Simulation summary

Task: estimate the r²SCAN+D4 result for the (10-10) surface of wurtzite HgTe (P63mc) (4.0 Å film).
Answer: ionization energy 5.14 eV
Measurements on HgTe (F-43m) find an ionisation energy of 5.5 eV (photoelectric threshold).